We ran DFT-HSE06 on an In vacancy near the interface of Al2O3 on As-terminated In0.5Ga0.5As(001) (2.3 Å into the In0.5Ga0.5As from interface 2, the lower As-terminated (001) face of In0.5Ga0.5As against Al2O3, at a site bonded to 4 As) (remark: one site in one model; one charge is only metastable; the defect moves or rebonds away from this site; includes a wider rearrangement of the stack; this method missed its lab check) and found that its transition level above valence band of In0.5Ga0.5As (+1/-2) is 0.72 eV, its transition level below conduction band of In0.5Ga0.5As (+1/-2) is -0.20 eV, its transition level above valence band of amorphous Al2O3 (+1/-2) is 4.30 eV and its transition level below conduction band of amorphous Al2O3 (+1/-2) is 1.14 eV.